When Sc₂ZrNiCu₂Ga₃ (space group Amm2, No. 38) is calculated with vdW-DF3-opt1, the average volume per atom is 15.5 A^3/atom.
When the (001) facet of NpS (space group Fm3̄m, No. 225) (10.8 Å thick film) is calculated with PBEsol+SOC, the D(E) averaged from about 0.2 eV below to about 0.2 eV above EF is 3.172 states/eV per atom, the largest on-site spin moment is 3.332 μB and the highest atom-resolved orbital moment mL in absolute value is 2.862 μB.
When Pd₃Ni₂ (space group C2/c, No. 15) is calculated with SevenNet-l3i5 (machine-learned potential), the Voigt–Reuss–Hill shear modulus is 42.63 GPa, the isotropic Young's modulus in the Voigt–Reuss–Hill (VRH) scheme is 118.6 GPa, the νH is 0.391, the aggregate compressional wave velocity VP is 4.763 km/s, the polycrystalline transverse sound velocity is 2.016 km/s and the Debye temperature ΘD from the average sound velocity is 282.7 K.
We ran r2SCAN on ZrTi₂V₂N₅ (space group I4/mmm, No. 139) and found that its D(E) averaged from about 0.2 eV below to about 0.2 eV above EF is 0.560 states/eV per atom.